DFT results

TlBiP₂S₇ (space group P2₁/c) by r²SCAN shifted to the HSE06 gap → direct-transition absorption onset at α = 1 × 10⁴ cm⁻¹ 3.18 eV, theoretical blueshift of the absorption onset from the bandgap 0.16 eV, direct-transition absorption onset at α = 10 × 10⁴ cm⁻¹ 3.39 eV, optical absorption coefficient for vertical transitions at a wavelength of 589 nm 0.00 per μm, maximum theoretical PV efficiency for a 0.5-micrometer-thick absorber (direct absorption only) 2.8 %
K3LiPb2O6 (space group C2/m) by r²SCAN shifted to the HSE06 gap → direct-transition absorption onset at α = 1 × 10⁴ cm⁻¹ 3.14 eV, theoretical blueshift of the absorption onset from the bandgap 0.31 eV, direct-transition absorption onset at α = 10 × 10⁴ cm⁻¹ 3.57 eV, optical absorption coefficient for vertical transitions at a wavelength of 589 nm 0.00 per μm, maximum theoretical PV efficiency for a 0.5-micrometer-thick absorber (direct absorption only) 3.3 %
CsYCuCl5 (space group C2/c) by r²SCAN+rVV10 shifted to the HSE06 gap → direct-transition absorption onset at α = 1 × 10⁴ cm⁻¹ 3.96 eV, theoretical blueshift of the absorption onset from the bandgap 0.07 eV, direct-transition absorption onset at α = 10 × 10⁴ cm⁻¹ 4.37 eV, optical absorption coefficient for vertical transitions at a wavelength of 589 nm 0.00 per μm, maximum theoretical PV efficiency for a 0.5-micrometer-thick absorber (direct absorption only) 0.1 %
LaAcPa₂O₈ (space group I-4m2) by r²SCAN shifted to the HSE06 gap → direct-transition absorption onset at α = 1 × 10⁴ cm⁻¹ 4.53 eV, theoretical blueshift of the absorption onset from the bandgap 0.25 eV, direct-transition absorption onset at α = 10 × 10⁴ cm⁻¹ 4.82 eV, optical absorption coefficient for vertical transitions at a wavelength of 589 nm 0.00 per μm, maximum theoretical PV efficiency for a 0.5-micrometer-thick absorber (direct absorption only) 0.0 %
AcAlWO₆ (space group P-31c) by r²SCAN shifted to the HSE06 gap → direct-transition absorption onset at α = 1 × 10⁴ cm⁻¹ 5.04 eV, theoretical blueshift of the absorption onset from the bandgap 0.56 eV, direct-transition absorption onset at α = 10 × 10⁴ cm⁻¹ 5.21 eV, optical absorption coefficient for vertical transitions at a wavelength of 589 nm 0.00 per μm, maximum theoretical PV efficiency for a 0.5-micrometer-thick absorber (direct absorption only) 0.0 %
La₄As₂S₉ (space group Pbcn) by r²SCAN+rVV10 shifted to the HSE06 gap → direct-transition absorption onset at α = 1 × 10⁴ cm⁻¹ 3.10 eV, theoretical blueshift of the absorption onset from the bandgap 0.22 eV, direct-transition absorption onset at α = 10 × 10⁴ cm⁻¹ 3.41 eV, optical absorption coefficient for vertical transitions at a wavelength of 589 nm 0.00 per μm, maximum theoretical PV efficiency for a 0.5-micrometer-thick absorber (direct absorption only) 3.5 %
C7H10N2O2 (space group P-1) by r²SCAN+rVV10 shifted to the HSE06 gap → direct-transition absorption onset at α = 1 × 10⁴ cm⁻¹ 4.53 eV, theoretical blueshift of the absorption onset from the bandgap 0.05 eV, direct-transition absorption onset at α = 10 × 10⁴ cm⁻¹ 4.57 eV, optical absorption coefficient for vertical transitions at a wavelength of 589 nm 0.00 per μm, maximum theoretical PV efficiency for a 0.5-micrometer-thick absorber (direct absorption only) 0.0 %
PbV(PO₄)₂ (space group C2/m) by r²SCAN+U shifted to the HSE06 gap → direct-transition absorption onset at α = 1 × 10⁴ cm⁻¹ 3.82 eV, theoretical blueshift of the absorption onset from the bandgap 0.83 eV, direct-transition absorption onset at α = 10 × 10⁴ cm⁻¹ 3.99 eV, optical absorption coefficient for vertical transitions at a wavelength of 589 nm 0.00 per μm, maximum theoretical PV efficiency for a 0.5-micrometer-thick absorber (direct absorption only) 1.4 %
K2CuCdF6 (space group P4/mmm) by r²SCAN shifted to the HSE06 gap → direct-transition absorption onset at α = 1 × 10⁴ cm⁻¹ 3.91 eV, theoretical blueshift of the absorption onset from the bandgap 0.15 eV, direct-transition absorption onset at α = 10 × 10⁴ cm⁻¹ 5.86 eV, optical absorption coefficient for vertical transitions at a wavelength of 589 nm 0.00 per μm, maximum theoretical PV efficiency for a 0.5-micrometer-thick absorber (direct absorption only) 0.1 %
C₁₀H₁₀CuN₄O₆ (space group P2₁/c) by r²SCAN+rVV10 shifted to the HSE06 gap → direct-transition absorption onset at α = 1 × 10⁴ cm⁻¹ 4.08 eV, theoretical blueshift of the absorption onset from the bandgap 0.33 eV, direct-transition absorption onset at α = 10 × 10⁴ cm⁻¹ 5.20 eV, optical absorption coefficient for vertical transitions at a wavelength of 589 nm 0.00 per μm, maximum theoretical PV efficiency for a 0.5-micrometer-thick absorber (direct absorption only) 0.1 %
Rb₂NpSi₃O₉ (space group P6₃/m) by r²SCAN shifted to the HSE06 gap → direct-transition absorption onset at α = 1 × 10⁴ cm⁻¹ 4.36 eV, theoretical blueshift of the absorption onset from the bandgap 0.36 eV, direct-transition absorption onset at α = 10 × 10⁴ cm⁻¹ 6.54 eV, optical absorption coefficient for vertical transitions at a wavelength of 589 nm 0.00 per μm, maximum theoretical PV efficiency for a 0.5-micrometer-thick absorber (direct absorption only) 0.0 %
C₄H₄N₂OS (space group P2₁/c) by r²SCAN+rVV10 shifted to the HSE06 gap → direct-transition absorption onset at α = 1 × 10⁴ cm⁻¹ 3.24 eV, theoretical blueshift of the absorption onset from the bandgap 0.00 eV, direct-transition absorption onset at α = 10 × 10⁴ cm⁻¹ 3.39 eV, optical absorption coefficient for vertical transitions at a wavelength of 589 nm 0.00 per μm, maximum theoretical PV efficiency for a 0.5-micrometer-thick absorber (direct absorption only) 2.6 %
RbNp(SO₄)₂ (space group P2₁/c) by r²SCAN shifted to the HSE06 gap → direct-transition absorption onset at α = 1 × 10⁴ cm⁻¹ 4.25 eV, theoretical blueshift of the absorption onset from the bandgap 0.17 eV, direct-transition absorption onset at α = 10 × 10⁴ cm⁻¹ 6.15 eV, optical absorption coefficient for vertical transitions at a wavelength of 589 nm 0.00 per μm, maximum theoretical PV efficiency for a 0.5-micrometer-thick absorber (direct absorption only) 0.0 %
Rb₂SeO₃ (space group P321) by r²SCAN shifted to the HSE06 gap → direct-transition absorption onset at α = 1 × 10⁴ cm⁻¹ 5.88 eV, theoretical blueshift of the absorption onset from the bandgap 0.21 eV, direct-transition absorption onset at α = 10 × 10⁴ cm⁻¹ 5.92 eV, optical absorption coefficient for vertical transitions at a wavelength of 589 nm 0.00 per μm, maximum theoretical PV efficiency for a 0.5-micrometer-thick absorber (direct absorption only) 0.0 %
SrGa2Se4 (space group I422) by r²SCAN+rVV10 shifted to the HSE06 gap → direct-transition absorption onset at α = 1 × 10⁴ cm⁻¹ 3.59 eV, theoretical blueshift of the absorption onset from the bandgap 0.83 eV, direct-transition absorption onset at α = 10 × 10⁴ cm⁻¹ 3.85 eV, optical absorption coefficient for vertical transitions at a wavelength of 589 nm 0.00 per μm, maximum theoretical PV efficiency for a 0.5-micrometer-thick absorber (direct absorption only) 0.9 %
NaPF₆·H₂O (space group Pnna) by r²SCAN shifted to the HSE06 gap → direct-transition absorption onset at α = 1 × 10⁴ cm⁻¹ 8.91 eV, theoretical blueshift of the absorption onset from the bandgap 0.23 eV, direct-transition absorption onset at α = 10 × 10⁴ cm⁻¹ 10.77 eV, optical absorption coefficient for vertical transitions at a wavelength of 589 nm 0.00 per μm, maximum theoretical PV efficiency for a 0.5-micrometer-thick absorber (direct absorption only) 0.0 %
TlInAl₂Cl₈ (space group R-3) by r²SCAN shifted to the HSE06 gap + SOC → direct-transition absorption onset at α = 1 × 10⁴ cm⁻¹ 4.72 eV, theoretical blueshift of the absorption onset from the bandgap 0.01 eV, direct-transition absorption onset at α = 10 × 10⁴ cm⁻¹ 5.30 eV, optical absorption coefficient for vertical transitions at a wavelength of 589 nm 0.00 per μm, maximum theoretical PV efficiency for a 0.5-micrometer-thick absorber (direct absorption only) 0.0 %
Rb₂NpO₃ (space group Cmc2₁) by r²SCAN shifted to the HSE06 gap → direct-transition absorption onset at α = 1 × 10⁴ cm⁻¹ 3.06 eV, theoretical blueshift of the absorption onset from the bandgap 0.43 eV, direct-transition absorption onset at α = 10 × 10⁴ cm⁻¹ 3.23 eV, optical absorption coefficient for vertical transitions at a wavelength of 589 nm 0.00 per μm, maximum theoretical PV efficiency for a 0.5-micrometer-thick absorber (direct absorption only) 3.1 %
BaNi(SeO₃)₂ (space group Pnma) by r²SCAN+U shifted to the HSE06 gap → direct-transition absorption onset at α = 1 × 10⁴ cm⁻¹ 5.28 eV, theoretical blueshift of the absorption onset from the bandgap 0.16 eV, direct-transition absorption onset at α = 10 × 10⁴ cm⁻¹ 5.66 eV, optical absorption coefficient for vertical transitions at a wavelength of 589 nm 0.00 per μm, maximum theoretical PV efficiency for a 0.5-micrometer-thick absorber (direct absorption only) 0.0 %
Ra₃TiO₅ (space group I4/mcm) by r²SCAN shifted to the HSE06 gap → direct-transition absorption onset at α = 1 × 10⁴ cm⁻¹ 4.73 eV, theoretical blueshift of the absorption onset from the bandgap 0.57 eV, direct-transition absorption onset at α = 10 × 10⁴ cm⁻¹ 5.50 eV, optical absorption coefficient for vertical transitions at a wavelength of 589 nm 0.00 per μm, maximum theoretical PV efficiency for a 0.5-micrometer-thick absorber (direct absorption only) 0.0 %
C₁₂H₁₅N₇O₂ (space group P2₁/m) by r²SCAN+rVV10 shifted to the HSE06 gap → direct-transition absorption onset at α = 1 × 10⁴ cm⁻¹ 4.27 eV, theoretical blueshift of the absorption onset from the bandgap 0.19 eV, direct-transition absorption onset at α = 10 × 10⁴ cm⁻¹ 4.43 eV, optical absorption coefficient for vertical transitions at a wavelength of 589 nm 0.00 per μm, maximum theoretical PV efficiency for a 0.5-micrometer-thick absorber (direct absorption only) 0.0 %
Fr₂MnBr₄ (space group P2₁/m) by r²SCAN+U+rVV10 shifted to the HSE06 gap → direct-transition absorption onset at α = 1 × 10⁴ cm⁻¹ 4.84 eV, theoretical blueshift of the absorption onset from the bandgap 0.19 eV, direct-transition absorption onset at α = 10 × 10⁴ cm⁻¹ 5.82 eV, optical absorption coefficient for vertical transitions at a wavelength of 589 nm 0.00 per μm, maximum theoretical PV efficiency for a 0.5-micrometer-thick absorber (direct absorption only) 0.0 %
InCrF₆ (space group C2/m) by r²SCAN+U+rVV10 shifted to the HSE06 gap → direct-transition absorption onset at α = 1 × 10⁴ cm⁻¹ 5.74 eV, theoretical blueshift of the absorption onset from the bandgap 0.46 eV, direct-transition absorption onset at α = 10 × 10⁴ cm⁻¹ 7.94 eV, optical absorption coefficient for vertical transitions at a wavelength of 589 nm 0.00 per μm, maximum theoretical PV efficiency for a 0.5-micrometer-thick absorber (direct absorption only) 0.0 %
C₃H₆N₁₄O₂ (space group P-1) by r²SCAN+rVV10 shifted to the HSE06 gap → direct-transition absorption onset at α = 1 × 10⁴ cm⁻¹ 4.64 eV, theoretical blueshift of the absorption onset from the bandgap 0.05 eV, direct-transition absorption onset at α = 10 × 10⁴ cm⁻¹ 4.64 eV, optical absorption coefficient for vertical transitions at a wavelength of 589 nm 0.00 per μm, maximum theoretical PV efficiency for a 0.5-micrometer-thick absorber (direct absorption only) 0.0 %